First-principles data

Compound, Space group, Functional, Effective mass of electrons in the (001) plane [m0], Conduction-band effective mass along c [m0]
KBaInF6, P-31c, r²SCAN, 0.63, 0.59